{"compound": "low-density amorphous InGaZnO4 (5.24 g/cm³)", "system": "O atom (bonded to 1 In, 1 Ga and 1 Zn at 1.88 to 2.01 Å), defect-free, quenched sample 3", "method": "LAK on r²SCAN geometries", "remark": "such values missed their lab check; a learned potential made the glass", "electric quadrupole coupling constant C_Q of the O-17 nucleus [MHz]": 5.36}